crystal  space group  theory  remark  energy of mixing from Sr2HgGe and Ca2HgGe in the Fm-3m structure [meV/atom]
SrCa3Hg2Ge2  #115  HSE06  -  5.778
SrCaHgGe  #119  MACE-MPA-0 (machine-learned potential)  doubtful  13.72